DFT results

HSE06 gives polar orthorhombic (Pca21) Hf0.5Zr0.5O2 with Ca on 3.12% of the cation sites and Ta on 6.25% of the cation sites (stress-free, one quasi-random Zr15Hf14Ta2CaO64 cell, single domain, axis 1 the long one and 3 along the polarization as counted from fluorite) (remark: not checked against measurements) a piezoelectric modulus d33 of -1.5 pm/V, a piezoelectric modulus d31 of -4.7 pm/V, a piezoelectric modulus d32 of -1.9 pm/V, a piezoelectric modulus d15 of -3.6 pm/V, a piezoelectric modulus d24 of 6.9 pm/V and a d33,f with in-plane substrate clamping, along c of -3.33 pm/V.
r2SCAN+rVV10 gives Hf₀.₅Zr₀.₅O₂ (polar orthorhombic, No. 29) doped with Sc on 6.25% of cation sites and Cl on 3.12% of anion sites (σ = 0, Hf₁₅Zr₁₅Sc₂O₆₂Cl₂ SQS (one configuration), monodomain, direction 1 = longest axis, direction 3 = +P defined from the fluorite structure) (remark: not checked against measurements) a piezoelectric modulus d33 of -3.1 pm/V, a piezoelectric modulus d31 of -2.8 pm/V, a piezoelectric modulus d32 of -2.6 pm/V, a piezoelectric modulus d15 of -3.4 pm/V, a piezoelectric modulus d24 of 7.0 pm/V and a d33,f with in-plane substrate clamping, along c of -4.72 pm/V.
LDA gives Ca-doped wurtzite ZnS with Ca on 33.3% of cation sites (no applied stress, one SQS realization with cell contents Zn₃₂Ca₁₆S₄₈, uniformly poled (one domain)) (remark: not checked against measurements; uncertain, as one strain is very soft) a piezoelectric modulus d33 of 19.5 pm/V, a piezoelectric modulus d31 of -7.3 pm/V and a piezoelectric modulus d15 of -13.7 pm/V.
r2SCAN gives Zn₀.₆₇Mg₀.₃₃O:Se (wurtzite, 4.17% of anion sites substituted) (no applied stress, one SQS realization with cell contents Zn₃₂Mg₁₆O₄₆Se₂, uniformly poled (one domain)) (remark: the same calculation in r2SCAN+rVV10 missed its lab check) a piezoelectric modulus d33 of 14.8 pm/V, a piezoelectric modulus d31 of -6.7 pm/V, a piezoelectric modulus d15 of -10.3 pm/V and a d33,f with in-plane substrate clamping, along c of 7.64 pm/V.
HSE06 predicts that aluminum-doped Hf₀.₇₅Zr₀.₂₅O₂ in the polar Pca2_1 phase, Al on 6.25% of cation sites with compensating V_O on 1.56% of O sites (σ = 0, Hf₂₃Zr₇Al₂O₆₃ SQS (one configuration), monodomain, direction 1 = longest axis, direction 3 = +P defined from the fluorite structure) (remark: not checked against measurements) has a piezoelectric modulus d33 of -1.3 pm/V, a piezoelectric modulus d31 of -5.3 pm/V, a piezoelectric modulus d32 of -1.6 pm/V, a piezoelectric modulus d15 of -5.9 pm/V, a piezoelectric modulus d24 of 10.1 pm/V and a d33,f with in-plane substrate clamping, along c of -2.99 pm/V.
r2SCAN+rVV10 gives polar orthorhombic (Pca21) HfO2 with La on 6.25% of the cation sites and W on 3.12% of the cation sites (stress-free, one quasi-random Hf29La2WO64 cell, single domain, axis 1 the long one and 3 along the polarization as counted from fluorite) (remark: not checked against measurements) a piezoelectric modulus d33 of -2.6 pm/V, a piezoelectric modulus d31 of -4.2 pm/V, a piezoelectric modulus d32 of -1.5 pm/V, a piezoelectric modulus d15 of -3.1 pm/V, a piezoelectric modulus d24 of 6.9 pm/V and a d33,f with in-plane substrate clamping, along c of -4.33 pm/V.
LDA gives polar orthorhombic (Pca21) ZrO₂ with La on 9.38% of the cation sites and V on 9.38% of the cation sites (σ = 0, Zr₂₆La₃V₃O₆₄ SQS (one configuration), monodomain, direction 1 = longest axis, direction 3 = +P defined from the fluorite structure) (remark: not checked against measurements; uncertain, as one strain is very soft) a piezoelectric modulus d33 of -0.4 pm/V, a piezoelectric modulus d31 of -12.2 pm/V, a piezoelectric modulus d32 of -5.2 pm/V, a piezoelectric modulus d15 of -11.4 pm/V and a piezoelectric modulus d24 of 16.7 pm/V.
PBEsol predicts that magnesium-doped Hf₀.₂₅Zr₀.₇₅O₂ in the polar Pca2_1 phase, Mg on 3.12% of cation sites with compensating V_O on 1.56% of O sites (σ = 0, Zr₂₄Hf₇MgO₆₃ SQS (one configuration), monodomain, direction 1 = longest axis, direction 3 = +P defined from the fluorite structure) (remark: not checked against measurements) has a piezoelectric modulus d33 of -2.0 pm/V, a piezoelectric modulus d31 of -2.1 pm/V, a piezoelectric modulus d32 of -3.0 pm/V, a piezoelectric modulus d15 of -3.0 pm/V, a piezoelectric modulus d24 of 9.4 pm/V and a d33,f with in-plane substrate clamping, along c of -3.64 pm/V.